DFT results

Si, Te_{Si} defect, charge +1, spin 1/2, about Td symmetry, nucleus: Te with 4 Si at 2.64 to 2.65 Å, part of the defect, 2.64 Å from the atom with the most spin | PBEsol on HSE06 geometries (remark: probably depends on the cell's size; sensitive to the k-mesh; the isotropic part lacks core polarization; in a test radical the isotropic part was over 25% off the all-electron value) | isotropic ¹²⁵Te hyperfine coupling a: -2868 MHz | axial ¹²⁵Te hyperfine coupling b (A∥ = a + 2b): 0.00 MHz
gaseous Mn(CO)5, name: pentacarbonylmanganese | binary-encounter-Bethe (BEB) theory on Hartree-Fock orbitals with an ωB97M-V threshold (remark: not checked against measurements; its ionization threshold is unsure; Hartree-Fock's electronic state may differ from DFT's) | electron-impact total ionization cross section (TICS) at 8 eV: 0.0472 Å² | electron-impact total ionization cross section (TICS) at 10 eV: 0.273 Å² | electron-impact total ionization cross section (TICS) at 12 eV: 0.618 Å² | electron-impact total ionization cross section (TICS) at 15 eV: 1.14 Å² | electron-impact total ionization cross section (TICS) at 20 eV: 2.77 Å² | electron-impact total ionization cross section (TICS) at 30 eV: 7.49 Å²
ClF3 on free-standing monolayer MoS2 with 1/16 of the top-layer S atoms removed, coverage 0.72 per nm², intact | r²SCAN+rVV10 (remark: at best metastable, as a reacted form is lower in r2SCAN+rVV10) | sum of the net atomic Bader charges over the adsorbate: -0.16 e | adsorption-induced vacuum level shift: 0.44 eV
non-crystalline SiO2 with 4.1 surface OH groups per square nanometer, reaction [C4H9O3P]H* + RuO4 → [C4H9O3P]ORuO2(OH)* at a full inhibitor layer of butylphosphonic acid (bound by BuPO3H2 + OH* → PC4H10O3* + H2O; 3.4 per nm²), less one molecule per cell,, 1.45 nm² cell, gas at 10 Pa | transition-state theory on optB88-vdW//r²SCAN+rVV10 (remark: not checked against measurements; one patch of a glass that a learned potential made; the slab has a lower form; with estimated vibrations) | Arrhenius activation energy at 250 °C, relative to the adsorbed state: 1.03 eV | log10(k/s⁻¹) from the adsorbed state at 250 °C: 2.1 | log10 k_r (reverse reaction, k_r in s⁻¹) at 250 °C: -1.9 | log10 of the reactive sticking probability at 250 °C: -6.9
the gas-phase dissociative ionization e⁻ + Ru(EtCp)Et(CO)2 → RuEt(CO)2⁺ + EtCp + 2 e⁻ | B2GP-PLYP-D3(BJ)//ωB97X-D3(BJ) (remark: not checked against measurements) | thermochemical threshold at 0 K: 11.18 eV
a-Si3N4 with an areal density of 4.3 per nm² for NH2 and 4.3 per nm² for NH, reaction N-H* + HfCp(OMe)3 → N-Hf(C5H5)(OMe)2* + MeOH (HfCp(OMe)3 = (cyclopentadienyl)trimethoxohafnium) at a full inhibitor layer of acetic acid (bound by AcOH + NH2* → C2H3O2* + NH3; 4.3 per nm²), 1.16 nm² cell | r²SCAN+rVV10 (remark: one patch of a glass that a learned potential made; the slab has a lower form) | reacting H-O distance at the transition state: 1.05 Å | reacting Hf-N distance at the transition state: 2.31 Å | reacting N-H distance at the transition state: 1.54 Å | reacting Hf-O distance at the transition state: 2.19 Å
surface reaction RuCl2(CO)3_ads → RuCl2(CO)2_ads + CO_ads on Ru(0001) with a H precoverage of 9.8 × 10¹⁴ atoms/cm², 1.02 nm² cell | harmonic transition-state theory on r²SCAN+rVV10//rev-vdW-DF2 (remark: the same calculation in rev-vdW-DF2 missed its lab check on clean surfaces' barriers; may be too fast, as any rise to the separated fragments isn't counted) | 200 °C forward rate constant, log10(k/s⁻¹): 11.4 | 300 °C forward rate constant, log10(k/s⁻¹): 11.6 | 400 °C forward rate constant, log10(k/s⁻¹): 11.7 | decadic logarithm of the reactive sticking coefficient at 300 °C in the absence of blocking by the layer: 0.0
low-density non-crystalline InGaZnO4 (mass density 5.24 g/cm³), Zn atom (bonded to 4 O; 3.69 Å from the defect) at an O vacancy (charge 0; the missing O was bonded to 1 Ga and 2 Zn; nearest metals Ga at 1.4 Å, Zn at 1.6 Å, Zn at 2.4 Å, Zn at 3.2 Å and In at 3.5 Å) | r2SCAN (remark: such values missed their lab check; a learned potential made the glass) | ⁶⁷Zn quadrupole coupling constant (C_Q): -25.2 MHz | EFG asymmetry parameter η: 0.82
amorphous multicomponent oxide with In, Ga and Zn cations in a mole ratio of 2:1:1, O atom (bonded to 1 Ga and 2 Zn at 1.76 to 1.93 Å), defect-free, quenched sample 7 | LAK on r²SCAN geometries (remark: such values missed their lab check; a learned potential made the glass) | ¹⁷O quadrupole coupling C_Q (eQV_zz/h): 4.29 MHz
HMe-amd adsorbed on Al/Rh-terminated RhAl(110), HMe-amd: N,N'-dimethylacetamidine | rev-vdW-DF2 (remark: this method missed its lab check) | E_ads (negative if bound): -1.38 eV | E_form (ref. CH4(g), NH3(g), H2(g)): 3.16 eV
amorphous In-Zn-O with In:Zn = 1:3, Zn atom (bonded to 4 O; 2.43 Å from the defect) at interstitial H (charge -1; as a hydroxyl; nearest metals Zn at 2.2 Å, Zn at 2.4 Å, Zn at 2.4 Å, In at 2.6 Å and Zn at 2.7 Å) | HSE06 on r²SCAN geometries (remark: such values missed their lab check; a learned potential made the glass; it may ionize in a larger cell; metals trap two of the electrons, and in HSE06 such forms are almost never as stable as charge +1; includes a lasting rearrangement of the glass; the sign means little, as η is near 1) | ⁶⁷Zn quadrupole coupling constant (C_Q): -16.9 MHz
CH3CH2CH2* → CH3CHCH2* + H* step on the Si-terminated PtSi(011) slab (axes b < a < c) | harmonic transition-state theory on RPBE//rev-vdW-DF2 | 200 °C forward rate constant, log10(k/s⁻¹): -0.5 | 300 °C forward rate constant, log10(k/s⁻¹): 1.8 | 400 °C forward rate constant, log10(k/s⁻¹): 3.4 | log₁₀(k_−1/s⁻¹), reverse step, per site with θ = 1 for each reacting adsorbate, T = 300 °C: 1.2
first transition state in the aqueous oxidation of the Si-Si bond of SiH2(OH)-SiH2CH3 (a cluster model of carbon-doped silicon) by H2O2, 3 further explicit waters, etchant at 1 mol/L, multistep oxidation; at this point: Si-O forms and 2 H transfers | B3LYP-D4/C-PCM | Si–Si distance to the leaving group: 2.366 Å | abs(ν_imag): 419 1/cm | d(Si–O) of the forming bond: 1.907 Å | bond angle between the attacking and departing groups: 86 °
Ge, N_{Ge} defect, at the measured lattice, charge 0, spin 1/2, about C3v symmetry, nucleus: Ge with 4 Ge at 2.45 to 2.46 Å, 8.26 Å from the atom with the most spin, mean of 6 alike | DD-PBE0 on HSE06 geometries (remark: probably depends on the cell's size; sensitive to the k-mesh; rough, as it's sensitive to the k-mesh; the isotropic part lacks core polarization) | isotropic ⁷³Ge hyperfine constant: -9.11 MHz | anisotropic ⁷³Ge hyperfine coupling constant b (A∥ = a + 2b): -0.20 MHz
mitrofanovite Pt3Te4 (R-3m), r2SCAN structure | HSE06 (remark: without dispersion, so weakly bound layers or chains may lie too far apart) | (ρ₀λ)_a, constant mean free path: 17.2 ×10⁻¹⁶ Ω m² | ρ₀λ product along c (constant mean free path approximation): 51.7 ×10⁻¹⁶ Ω m² | product of bulk resistivity and electron mean free path ρ_0λ (constant λ, conductivity averaged over directions): 22.1 ×10⁻¹⁶ Ω m²
the reaction CH3C* → CH3* + C* on Ni(111) | RPBE//rev-vdW-DF2 (remark: not checked against measurements) | ΔE of reaction with adsorbates at infinite separation: 1.31 eV
B27-TiB, (010) top surface, current in that plane and perpendicular to [001], single crystal with fully diffuse surfaces | r²SCAN + a Boltzmann size-effect model (remark: not checked against measurements; its bulk resistivity comes from a calculation that missed its lab check) | electrical resistivity as a 5 nm thin film at 295 K: 51.6 μΩ-cm | electrical resistivity as a 10 nm thin film at 295 K: 38.5 μΩ-cm | electrical resistivity as a 20 nm thin film at 295 K: 31.7 μΩ-cm
single CO2 molecule on free-standing 1L h-BN with a triangular N-centred four-atom vacancy whose 6 edge atoms are replaced by O | transition-state theory on rev-vdW-DF2 on r²SCAN+rVV10 geometries (remark: not checked against measurements; rough, by a factor of ten or more; no tunnelling) | decadic logarithm of the sheet penetration rate (s⁻¹ per opening, from free gas at 1 bar, 25 °C): -3.8 | decadic logarithm of the sheet penetration rate (s⁻¹ per opening, from free gas at 1 bar, 400 °C): 1.3
cubic Nb (Im-3m), dissolved Cu | RPBE on r²SCAN geometries (remark: the same calculation in r2SCAN missed its lab check) | equilibrium activation enthalpy of interstitial diffusion, with its most stable site as the zero of energy: 2.53 eV
one Pb atom on a free-standing pristine NbS2 monolayer with the trigonal prismatic 1H structure | rev-vdW-DF2 (remark: the same calculation in r2SCAN+rVV10 missed its lab check) | −ΔE_ads at the most stable site, relative to the free atom: 4.14 eV | penetration transition-state energy vs. free atom: 1.70 eV | energy at the most stable site relative to bulk Pb: -0.99 eV | relative energy of the pass-through transition state (zero: Pb atom in its bulk): 4.85 eV
reaction Rh(EtCp)(cod)* → Rh(cyclo[CCH2CH2CHCHCH2CH2CH])(EtCp)* + H* on Rh(211), cod: 1,5-cyclooctadiene | rev-vdW-DF2 (remark: this method missed its lab check) | activation energy from the adsorbed reactant: 0.47 eV | energy of the activated complex relative to the reactant in the gas phase: -2.77 eV
tetragonal BaNi2As2 (I4/mmm), r2SCAN structure | HSE06 + Boltzmann transport with a constant mean free path (remark: not checked against measurements) | transverse orbital magnetoresistance Δρ/ρ at Bλ = 100 T nm (averaged over three axes): 1.1 % | transverse orbital magnetoresistance Δρ/ρ at Bλ = 1000 T nm (averaged over three axes): 32 % | ordinary (orbital) longitudinal magnetoresistance averaged over three axes at a field–mean-free-path product of 100 T nm: 0.32 % | ordinary (orbital) longitudinal magnetoresistance averaged over three axes at a field–mean-free-path product of 1000 T nm: 11 %
elementary reaction *Al(acac)Cl2 → *Al(acac)Cl + *Cl over Al/Ni-terminated NiAl(110), acac: acetylacetonate | rev-vdW-DF2 (remark: this method missed its lab check) | activation energy from the adsorbed reactant: 0.03 eV | energy of the activated complex relative to the reactant in the gas phase: -1.01 eV
MoO2Br2* → MoO2Br* + Br* on the Si-terminated Mo3Si(110) surface | harmonic transition-state theory on r²SCAN+rVV10//rev-vdW-DF2 (remark: the same calculation in rev-vdW-DF2 missed its lab check on barriers; it probably has a faster way to split) | 200 °C forward rate constant, log10(k/s⁻¹): 7.2 | 300 °C forward rate constant, log10(k/s⁻¹): 8.3 | 400 °C forward rate constant, log10(k/s⁻¹): 9.0 | log₁₀(k_−1/s⁻¹), reverse step, per site with θ = 1 for each reacting adsorbate, T = 300 °C: 8.3 | common logarithm of the reaction probability per molecule striking the surface from the gas at 300 °C: 0.0